Simulation summary

When gaseous SiEt(OMe)⁺ (doublet, cation of: ethyl(methoxo)silicon) is calculated with ωB97X-D3(BJ), the Si–C interatomic distance (central atom to ligand) is 1.873 Å, the distance between Si and O is 1.567 Å and the bond angle ∠(C–Si–O) is 115 degrees.
When the transition state of the gas-phase ligand exchange Mo(CH2CHCH2)Cp(CO)2 + SiH2Cl2 → MoCpCl(CO)2 + SiH2ClCH2CHCH2 (singlet-state reaction) is calculated with ωB97X-D3(BJ), the r_Si–C (forming bond) is 1.90 Å and the Mayer bond order (MBO) of the Si–C bond being formed is 0.94.